Calculated properties

Ba5CaN2Sb2 [I4/mmm] by PBE => maximum phonon frequency at Γ (simulation cell) 342.9 1/cm
AlB2N3, two-dimensional (2D) nanosheet by revPBE+D3(BJ) => maximum phonon frequency at Γ (simulation cell) 1175 1/cm